Simulation summary

Crystal & Symmetry & Functional & Remark & Result & observed \\
\hline
La2Ni2Se & P63/mmc, no. 194 & DFT-r2SCAN & the magnetic order is undecided & maximum local moment m_max 0.33 Bohr magnetons; net magnetization 0.04 T; abs(P(E_F)) 49 %; energy of the lowest non-ferromagnetic order relative to the ferromagnetic state 1 meV per magnetic atom & - \\
LiCa2Mg12Ni4AlO20 & Cm, no. 8 & r²SCAN+U+rVV10 & - & maximum local moment m_max 1.65 Bohr magnetons; net magnetization 0.00 T; energy of the lowest non-ferromagnetic order relative to the ferromagnetic state -109 meV per magnetic atom & - \\
EuP5O14 & P21/c, no. 14 & DFT-r2SCAN & the magnetic order is undecided & maximum local moment m_max 5.94 Bohr magnetons; net magnetization 0.27 T; energy of the lowest non-ferromagnetic order relative to the ferromagnetic state 0.0 meV per magnetic atom & - \\
CoSi & Pnma & DFT-r2SCAN & - & maximum local moment m_max 0.71 Bohr magnetons; net magnetization 0.00 T; energy of the lowest non-ferromagnetic order relative to the ferromagnetic state -31 meV per magnetic atom & - \\
Mn2RhAu & P4/nmm, no. 129 & DFT-r2SCAN & - & maximum local moment m_max 4.03 Bohr magnetons; net magnetization 0.00 T; abs(P(E_F)) 0.00 %; energy of the lowest non-ferromagnetic order relative to the ferromagnetic state -135 meV per magnetic atom & - \\
NiPdF6 & R-3 & r²SCAN+U & - & maximum local moment m_max 1.73 Bohr magnetons; net magnetization 0.25 T; energy of the lowest non-ferromagnetic order relative to the ferromagnetic state 1 meV per magnetic atom & saturation moment per atom 0.177 μB (LiSbF6 type, 4.2 K, magnetization vs 1/H) \\
Na3Dy4Cu24PdO32 & Imm2, no. 44 & r²SCAN+U & 4f moments left out; the magnetic order is undecided & maximum local moment m_max 0.60 Bohr magnetons; net magnetization 0.02 T; abs(P(E_F)) 99 %; energy of the lowest non-ferromagnetic order relative to the ferromagnetic state -55 meV per magnetic atom & - \\
PdNb7S16 & Pmma, no. 51 & r²SCAN+rVV10 & the magnetic order is undecided & maximum local moment m_max 0.42 Bohr magnetons; net magnetization 0.00 T; abs(P(E_F)) 0.00 %; energy of the lowest non-ferromagnetic order relative to the ferromagnetic state -3 meV per magnetic atom & - \\
MgAl7Mo8O24 & P1, no. 1 & r²SCAN+U & the magnetic order is undecided & maximum local moment m_max 1.76 Bohr magnetons; net magnetization 0.02 T; energy of the lowest non-ferromagnetic order relative to the ferromagnetic state -55 meV per magnetic atom & - \\
Sr2Ir3O8 & C2/m, no. 12 & r²SCAN+rVV10 & - & maximum local moment m_max 0.40 Bohr magnetons; net magnetization 0.00 T & - \\
Mg15Ni16PdO32 & I4/mmm, no. 139 & r²SCAN+U & - & maximum local moment m_max 1.65 Bohr magnetons; net magnetization 0.00 T; energy of the lowest non-ferromagnetic order relative to the ferromagnetic state -121 meV per magnetic atom & - \\
MoNi6Si & Fm-3m & DFT-r2SCAN & - & maximum local moment m_max 0.65 Bohr magnetons; net magnetization 0.23 T; abs(P(E_F)) 60 %; energy of the lowest non-ferromagnetic order relative to the ferromagnetic state 60 meV per magnetic atom & - \\
Fe3Ni20B6 & Fm-3m & DFT-r2SCAN & - & maximum local moment m_max 3.38 Bohr magnetons; net magnetization 0.61 T; abs(P(E_F)) 16 %; energy of the lowest non-ferromagnetic order relative to the ferromagnetic state 17 meV per magnetic atom & - \\
YCu4O8 & P-1 & DFT-r2SCAN & the magnetic order is undecided & maximum local moment m_max 0.10 Bohr magnetons; net magnetization 0.08 T; abs(P(E_F)) 97 % & - \\
GdIn7Se20 & P1 & r²SCAN+rVV10 & the magnetic order is undecided & maximum local moment m_max 6.99 Bohr magnetons; net magnetization 0.10 T; energy of the lowest non-ferromagnetic order relative to the ferromagnetic state 0.0 meV per magnetic atom & - \\
Ca5O(PO4)3 & P63/m, no. 176 & DFT-r2SCAN & - & maximum local moment m_max 0.86 Bohr magnetons; net magnetization 0.00 T; energy of the lowest non-ferromagnetic order relative to the ferromagnetic state -8 meV per magnetic atom & - \\
MnFe2HfSb(PO4)6 & P1 & r²SCAN+U & - & maximum local moment m_max 3.97 Bohr magnetons; net magnetization 0.00 T; energy of the lowest non-ferromagnetic order relative to the ferromagnetic state -3 meV per magnetic atom & - \\
Cu16Al16Si4O41 & Cm, no. 8 & r²SCAN+U+rVV10 & the magnetic order is undecided & maximum local moment m_max 0.80 Bohr magnetons; net magnetization 0.03 T; abs(P(E_F)) 100 %; energy of the lowest non-ferromagnetic order relative to the ferromagnetic state 0.0 meV per magnetic atom & - \\
Gd15TiO24 & C2, no. 5 & DFT-r2SCAN & the magnetic order is undecided & maximum local moment m_max 6.85 Bohr magnetons; net magnetization 0.38 T; energy of the lowest non-ferromagnetic order relative to the ferromagnetic state -6 meV per magnetic atom & - \\
Ni6IrO8 & Fm-3m, no. 225 & DFT-r2SCAN & - & maximum local moment m_max 1.59 Bohr magnetons; net magnetization 0.08 T; abs(P(E_F)) 100 %; energy of the lowest non-ferromagnetic order relative to the ferromagnetic state -144 meV per magnetic atom & - \\
CuGeO3 & C2/m & r²SCAN+U+rVV10 & - & maximum local moment m_max 0.74 Bohr magnetons; net magnetization 0.00 T; energy of the lowest non-ferromagnetic order relative to the ferromagnetic state -12 meV per magnetic atom & - \\
TiCuAuIn & I-4m2, no. 119 & DFT-HSE06 & the magnetic order is undecided & maximum local moment m_max 0.94 Bohr magnetons; net magnetization 0.00 T & - \\
Ag6Be3Sn2MoTe11Cl & Cm & r²SCAN+rVV10 & the magnetic order is undecided & maximum local moment m_max 2.14 Bohr magnetons; net magnetization 0.05 T; energy of the lowest non-ferromagnetic order relative to the ferromagnetic state -1 meV per magnetic atom & - \\
Fe2BeAl3 & Fd-3m & DFT-r2SCAN & - & maximum local moment m_max 2.12 Bohr magnetons; net magnetization 0.00 T; abs(P(E_F)) 0.00 %; energy of the lowest non-ferromagnetic order relative to the ferromagnetic state -75 meV per magnetic atom & - \\
Pd15Se2 & P-4m2 & r²SCAN+rVV10 & the magnetic order is undecided & maximum local moment m_max 0.45 Bohr magnetons; net magnetization 0.15 T; abs(P(E_F)) 43 %; energy of the lowest non-ferromagnetic order relative to the ferromagnetic state 0.0 meV per magnetic atom & - \\
Ti3Si2 & P63mc, no. 186 & DFT-r2SCAN & the magnetic order is undecided & maximum local moment m_max 0.20 Bohr magnetons; net magnetization 0.00 T; abs(P(E_F)) 0.00 %; energy of the lowest non-ferromagnetic order relative to the ferromagnetic state -3 meV per magnetic atom & - \\
Al4Cr3Te10 & R3m, no. 160 & r²SCAN+rVV10 & the magnetic order is undecided & maximum local moment m_max 3.41 Bohr magnetons; net magnetization 0.24 T; abs(P(E_F)) 100 %; energy of the lowest non-ferromagnetic order relative to the ferromagnetic state 0.0 meV per magnetic atom & - \\
U3Pt4 & R-3, no. 148 & DFT-r2SCAN & - & maximum local moment m_max 2.22 Bohr magnetons; net magnetization 0.61 T; abs(P(E_F)) 48 %; energy of the lowest non-ferromagnetic order relative to the ferromagnetic state 12 meV per magnetic atom & - \\
Ce3Ga5O12 & Ia-3d, no. 230 & DFT-r2SCAN & the magnetic order is undecided & maximum local moment m_max 0.93 Bohr magnetons; net magnetization 0.14 T & - \\
Ta3WCo8BeGa3 & Pm-3m & DFT-r2SCAN & - & maximum local moment m_max 1.15 Bohr magnetons; net magnetization 0.46 T; abs(P(E_F)) 100 %; energy of the lowest non-ferromagnetic order relative to the ferromagnetic state 127 meV per magnetic atom & - \\
Nb2FeAl3 & P4332, no. 212 & DFT-r2SCAN & - & maximum local moment m_max 2.19 Bohr magnetons; net magnetization 0.00 T; abs(P(E_F)) 0.00 %; energy of the lowest non-ferromagnetic order relative to the ferromagnetic state -18 meV per magnetic atom & - \\
AuAs11S12Br12 & P1 & HSE06+D3 & the magnetic order is undecided & maximum local moment m_max 0.43 Bohr magnetons; net magnetization 0.03 T; energy of the lowest non-ferromagnetic order relative to the ferromagnetic state -0.3 meV per magnetic atom & - \\